Calculated properties

1. magnesium at the Σ5 [001](310) symmetrical tilt grain boundary in fcc aluminum, Al-site substitution, solute areal density 3.96 nm⁻²: r2SCAN minimum Mg-Al distance 2.91 Å, grain boundary expansion relative to the clean boundary, measured along the boundary normal 0.05 Å